First-principles data

Within r2SCAN, a (112) slab of HgPt5P [P4/mmm] is found to have a workfunction of 5.2 eV.